DFT results

Task: estimate the DFT (LDA) result for Cs2SeF2Cl4 [I4/mmm, No. 139].
Answer: conduction-band effective mass 0.57 m0

Q: What does mBJ give for Sc2CF2 [R-3m, No. 166] (remark: doubtful)?
A: The conduction-band effective mass is 0.97 m0.

Task: estimate the DFT-PBEsol result for Mg2HgSSe2 [P3m1, No. 156].
Answer: conduction-band effective mass 0.09 m0

Task: estimate the DFT-PBEsol result for NaF3 [R-3m, No. 166].
Answer: conduction-band effective mass 2.78 m0

Task: estimate the MVS result for LiNbO3-type MgTiO3 [R3c] (remark: doubtful).
Answer: conduction-band effective mass 1.95 m0

Q: What does HISS give for MgZn5S2Te4 [Cm, No. 8]?
A: The conduction-band effective mass is 0.17 m0.

Task: estimate the DFT-r2SCAN result for Ca2ScAuO6 [Fm-3m, No. 225] (remark: doubtful).
Answer: conduction-band effective mass 0.51 m0

Task: estimate the DFT-r2SCAN result for FrPbF3 [R3c, No. 161].
Answer: conduction-band effective mass 1.02 m0

Task: estimate the LMBJ result for SrCaHf2O6 [Pmc2_1, No. 26].
Answer: conduction-band effective mass 0.89 m0

Task: estimate the r²SCAN+D3(BJ) result for CsNa4H5 [C2/m].
Answer: conduction-band effective mass 0.79 m0

Task: estimate the TPSS result for MgZn4SeTe4 [Imm2, No. 44].
Answer: conduction-band effective mass 0.12 m0

Q: What does DFT (LDA) give for Cs3WO3F3 [R3, No. 146] (remark: doubtful)?
A: The conduction-band effective mass is 3.16 m0.

Task: estimate the TASK result for NaAgPtCl6 [P312, No. 149] (remark: doubtful).
Answer: conduction-band effective mass 2.81 m0

Task: estimate the DFT-r2SCAN result for Li2MgTiSe4 [I-4, No. 82].
Answer: conduction-band effective mass 2.01 m0

Q: What does r²SCAN+D4 give for NaCuC2 [P4/mmm, No. 123]?
A: The conduction-band effective mass is 0.33 m0.

Task: estimate the HLE16 result for Sr4SSe3 [P4/mmm, No. 123] (remark: doubtful).
Answer: conduction-band effective mass 0.52 m0

Task: estimate the DFT-r2SCAN result for ZnHfF6 [Fm-3m, No. 225].
Answer: conduction-band effective mass 0.59 m0

Task: estimate the optPBE-vdW result for Sr3Ga2O6 [I4/mmm, No. 139].
Answer: conduction-band effective mass 0.32 m0

Q: What does DFT-r2SCAN give for In2Ga3P3O3 [Pmm2, No. 25]?
A: The conduction-band effective mass is 0.20 m0.

Q: What does TASK give for Na3TaSe4 [I-42m, No. 121] (remark: doubtful)?
A: The conduction-band effective mass is 1.92 m0.

Task: estimate the r²SCAN+D3(BJ)-ATM result for KGaGeSeS3 [P1].
Answer: conduction-band effective mass 0.60 m0

Task: estimate the DFT-PBEsol result for K2Li2TeSe [Pmc2_1, No. 26].
Answer: conduction-band effective mass 0.25 m0

Q: What does SOGGA give for Pb2AlNbO6 [Fm-3m, No. 225]?
A: The conduction-band effective mass is 0.55 m0.

Task: estimate the rMS-RPBEl result for Mg2SeTe [R-3m, No. 166].
Answer: conduction-band effective mass 0.26 m0

Q: What does PBEsol+U give for Mg4ZnCdO6 [C2/m, No. 12]?
A: The conduction-band effective mass is 0.28 m0.

Q: What does DFT (LDA) give for Sr3PBr3 [Pm-3m, No. 221]?
A: The conduction-band effective mass is 0.40 m0.

Q: What does optB86b-vdW give for TlNO3 [R3m] (remark: doubtful: it relaxed to a cell whose proportions differ from the given one's by over 8%)?
A: The conduction-band effective mass is 1.62 m0.

Q: What does DFT-r2SCAN give for Ta2SbAsO10 [P-4]?
A: The conduction-band effective mass is 0.56 m0.

Q: What does DFT-r2SCAN give for Rb2GeAs2 [Ibam, No. 72]?
A: The conduction-band effective mass is 1.02 m0.

Q: What does DFT-r2SCAN give for Cs2Ag2TiTe4 [C222, No. 21]?
A: The conduction-band effective mass is 0.87 m0.

Q: What does MS-B86bl give for NaSbW2O8 [I-4]?
A: The conduction-band effective mass is 1.04 m0.

Q: What does DFT (LDA) give for Mg3Ge2ZnO6 [Pm]?
A: The conduction-band effective mass is 0.59 m0.